compound & symmetry & case & theory & result \\
\hline
TaNi & P4/nmm & +0.75% biaxial strain in the (001) plane & PBEsol+DMFT & largest lasting moment of a d shell in the paramagnet 0.039 μB; largest instantaneous moment of a d shell 1.042 μB; mass enhancement of the quasiparticles 1.108 \\
Zr$_2$MoIn & P4/mmm & - & PBEsol+DMFT & largest lasting moment of a d shell in the paramagnet 0.086 μB; largest instantaneous moment of a d shell 1.696 μB; mass enhancement of the quasiparticles 1.042 \\
CoSn2 & I4/mcm & - & PBEsol+DMFT & largest lasting moment of a d shell in the paramagnet 0.166 μB; largest instantaneous moment of a d shell 1.392 μB; mass enhancement of the quasiparticles 1.358 \\
Ti$_2$NbGe$_2$Si$_4$ & C222 & - & PBEsol+DMFT & largest lasting moment of a d shell in the paramagnet 0.066 μB; largest instantaneous moment of a d shell 1.720 μB; mass enhancement of the quasiparticles 1.090 \\
W$_3$Fe$_5$ & P4/mmm & - & PBEsol+DMFT & largest lasting moment of a d shell in the paramagnet 1.513 μB; largest instantaneous moment of a d shell 2.168 μB \\
Ca$_3$Mn$_2$O$_5$ & Immm & - & PBEsol+DMFT & largest lasting moment of a d shell in the paramagnet 4.220 μB; largest instantaneous moment of a d shell 4.317 μB \\
AlB2-type niobium diboride & P6/mmm & - & PBEsol+DMFT & largest lasting moment of a d shell in the paramagnet 0.000 μB; largest instantaneous moment of a d shell 1.677 μB; mass enhancement of the quasiparticles 1.067 \\
PtNi & R$\bar{3}$m & - & PBEsol+DMFT & largest lasting moment of a d shell in the paramagnet 0.522 μB; largest instantaneous moment of a d shell 1.054 μB; mass enhancement of the quasiparticles 2.393 \\
AlRh$_2$Si & P4/mmm & - & PBEsol+DMFT & largest lasting moment of a d shell in the paramagnet 0.035 μB; largest instantaneous moment of a d shell 1.145 μB; mass enhancement of the quasiparticles 1.056 \\
SrRhSn & P4/nmm & - & PBEsol+DMFT & largest lasting moment of a d shell in the paramagnet 0.116 μB; largest instantaneous moment of a d shell 1.123 μB; mass enhancement of the quasiparticles 1.098 \\
SrNiSn$_2$Ge & I4mm & - & PBEsol+DMFT & largest lasting moment of a d shell in the paramagnet 0.023 μB; largest instantaneous moment of a d shell 0.943 μB; mass enhancement of the quasiparticles 1.069 \\
WCrSi$_2$C$_4$ & P3m1 & on the lattice of WMoSi2C4 & PBEsol+DMFT & largest lasting moment of a d shell in the paramagnet 1.391 μB; largest instantaneous moment of a d shell 2.320 μB; mass enhancement of the quasiparticles 2.361 \\
NbWV$_2$Si$_4$ & Pmm2 & - & PBEsol+DMFT & largest lasting moment of a d shell in the paramagnet 0.290 μB; largest instantaneous moment of a d shell 1.907 μB; mass enhancement of the quasiparticles 1.207 \\
TiHf4 & R-3m & - & PBEsol+DMFT & largest lasting moment of a d shell in the paramagnet 0.700 μB; largest instantaneous moment of a d shell 1.752 μB; mass enhancement of the quasiparticles 1.233 \\
Ni$_3$In$_2$Ge & P6/mmm & - & PBEsol+DMFT & largest lasting moment of a d shell in the paramagnet 0.070 μB; largest instantaneous moment of a d shell 0.996 μB; mass enhancement of the quasiparticles 1.310 \\
HfNiGe2 & P4/nmm & - & PBEsol+DMFT & largest lasting moment of a d shell in the paramagnet 0.087 μB; largest instantaneous moment of a d shell 0.992 μB; mass enhancement of the quasiparticles 1.168 \\
MgNiZn & Imma & - & PBEsol+DMFT & largest lasting moment of a d shell in the paramagnet 0.045 μB; largest instantaneous moment of a d shell 0.891 μB; mass enhancement of the quasiparticles 1.163 \\
ScZrRu$_2$ & Fm$\bar{3}$m & - & PBEsol+DMFT & largest lasting moment of a d shell in the paramagnet 0.000 μB; largest instantaneous moment of a d shell 1.444 μB; mass enhancement of the quasiparticles 1.063 \\
MgY$_2$Rh$_2$ & Immm & at 3 GPa & PBEsol+DMFT & largest lasting moment of a d shell in the paramagnet 0.025 μB; largest instantaneous moment of a d shell 1.123 μB; mass enhancement of the quasiparticles 1.031 \\
TiNb$_2$TaC$_3$ & R3m & - & PBEsol+DMFT & largest lasting moment of a d shell in the paramagnet 0.149 μB; largest instantaneous moment of a d shell 1.703 μB; mass enhancement of the quasiparticles 1.105 \\
Hf$_2$V$_2$C$_3$N & Pmmm & - & PBEsol+DMFT & largest lasting moment of a d shell in the paramagnet 0.209 μB; largest instantaneous moment of a d shell 1.784 μB; mass enhancement of the quasiparticles 1.259 \\
NbSi$_3$C$_4$ & P3m1 & - & PBEsol+DMFT & largest lasting moment of a d shell in the paramagnet 0.136 μB; largest instantaneous moment of a d shell 1.629 μB; mass enhancement of the quasiparticles 1.071 \\
A15 Mo$_3$Ge & - & - & PBEsol+DMFT & largest lasting moment of a d shell in the paramagnet 0.018 μB; largest instantaneous moment of a d shell 1.748 μB; mass enhancement of the quasiparticles 1.105 \\
W$_3$Co & Pm$\bar{3}$n & - & PBEsol+DMFT & largest lasting moment of a d shell in the paramagnet 0.468 μB; largest instantaneous moment of a d shell 1.551 μB; mass enhancement of the quasiparticles 1.318 \\